Calculated properties

Within HISS, hexagonal NbMnAl (P63/mmc, No. 194) (↑↓↑↓ spin stacking of (11-20) planes) is found to have a calculated energy band gap of 0.00 eV.
Within r²SCAN, tetragonal TaFe6Ga (P4/mmm, No. 123) (+3% uniaxial deformation along [001]) is found to have a calculated energy band gap of 0.00 eV.
monoclinic Cd2Hg3S2Se3 (Cm, No. 8) (-3.6% biaxial strain in (100), no Poisson relaxation) was studied in N12, where its calculated energy band gap equals 0.00 eV.
monoclinic C4Te6 (P21/c, No. 14) (at p = 8 GPa) was studied in HSE06+D3(BJ), where its calculated energy band gap equals 0.00 eV.
Within rev-vdW-DF2, rhombohedral PbBi2S4 (R-3m, No. 166) is found to have a calculated energy band gap of 0.67 eV.
CeWO4 (C2/c) was studied in HSE (remark: doubtful), where its calculated energy band gap equals 0.98 eV.
tetragonal Ba2OsN2 (I4/mmm, No. 139) was studied in ωB97X, where its calculated energy band gap equals 5.14 eV.
monoclinic Au3Cu (P21/m, No. 11) was studied in HSE12s, where its calculated energy band gap equals 0.00 eV. Experiment gives Au3Cu (ordered L1_2, Pm-3m) a band gap of 0 eV (metallic, no gap).
orthorhombic PtGeO (Pca21, No. 29) was studied in GGA-PBEsol, where its calculated energy band gap equals 1.01 eV.
triclinic In2GaBNP3 (P1, No. 1) was studied in evGW@r2SCAN, where its calculated energy band gap equals 0.70 eV.
Within r²SCAN, AuAlSnSe4 (I-4) is found to have a calculated energy band gap of 1.01 eV.
orthorhombic Ca2SnO4 (Pbam, No. 55) (biaxial ε∥ = +3%, (010) plane) was studied in HSE, where its calculated energy band gap equals 4.15 eV. Measurements on unstrained Ca2SnO4 (Pbam) find a band gap of 5.05 eV.
Within PBEsol+DMFT, MnP-type PdSi (Pnma) (at 3 GPa) is found to have a calculated energy band gap of 0.00 eV. When PdSi (B31, Pnma) at ambient pressure is measured, the band gap is 0 eV (a metal, no gap).
Within HSE12s, hexagonal MnPdP (P-62m, No. 189) (120° spin configuration) is found to have a calculated energy band gap of 0.00 eV.
Zn7S3Se4 (Imm2) (+1% biaxial strain in the (001) plane) was studied in GGA-PBEsol, where its calculated energy band gap equals 1.35 eV.
triclinic C10H14N4O3 (P-1, No. 2) (at p = 2 GPa) was studied in HSE06+D3(BJ) (remark: doubtful: the cell isn't fully relaxed), where its calculated energy band gap equals 3.32 eV.